Co₄RhZr (F4̄3m)
functional: PBEsol+DMFT
maximum dynamically screened moment of a d shell in the paramagnetic state: 0.702 μB
maximum instantaneous local moment of a d shell: 1.577 μB
ratio of the quasiparticle effective mass to the band mass: 1.993

Sn₂HfO₆ (P3̄1m)
functional: LC-ωPBE
lowest zone-centre optic mode frequency (negative when imaginary): 109.7 cm^-1

HfTi2Re (Immm)
functional: MACE-MPA-0 (machine-learned potential)
enthalpy of formation: -0.26 eV per atom

SrBa₃Cl₄Br₄ (I4mm)
functional: WC
remark: doubtful: it includes the strain energy of another functional's geometry
excess enthalpy over a mechanical mixture of P4/nmm SrClBr and P4/nmm BaClBr: 4.185 meV/atom